clean GaN(10-10) surface, surface Ga atom (bonded to 3 N, and to N of the adsorbate; level with the adsorbate-free surface's top heavy atom; Ga-N 1.92 to 1.96 Å, Ga-adsorbate N 1.96 Å) beside intact adsorbed Ti(NMe2)4, surface coverage 1.01 nm⁻²
functional: r2SCAN ΔSCF on r2SCAN+rVV10 geometries
remark: its lab check passed, but had no case like this; partly dissociated, with a bond stretched by over 18%
Ga 2p3/2 CLS relative to the substrate component: 0.39 eV
initial-state Ga 2p3/2 chemical shift referenced to the substrate signal: 0.37 eV
final-state contribution to the Ga 2p3/2 core-level shift relative to the substrate peak: 0.02 eV

clean β-Ga2O3(010) surface, surface Ga atom (bonded to H and 3 O; level with the adsorbate-free surface's top heavy atom) beside reacted SiH(NMe2)3 (split into C4H12N2Si (on Ga and O), H (on Ga) and C2H6N (on Ga)), surface coverage 0.73 nm⁻²
functional: r2SCAN ΔSCF on r2SCAN+rVV10 geometries
remark: its lab check passed, but had no case like this; the surface is metastable, as it has a lower form; other products may be lower
Ga 2p3/2 CLS relative to the substrate component: -0.94 eV
initial-state Ga 2p3/2 chemical shift referenced to the substrate signal: -0.72 eV
final-state contribution to the Ga 2p3/2 core-level shift relative to the substrate peak: -0.22 eV

bare GaAs(110), surface Ga atom (bonded to 3 As, and to F of the adsorbate; 0.3 Å below the adsorbate-free surface's top heavy atom; one of 4 alike) beside reacted SF6 (split into F3S (with no bond to the surface) and 3 × F (on Ga)), coverage 0.74 per nm²
functional: HSE06 ΔSCF on r2SCAN+rVV10 geometries
remark: its lab check passed, but had no case like this; other products may be lower
Ga 2p3/2 CLS relative to the substrate component: 0.40 eV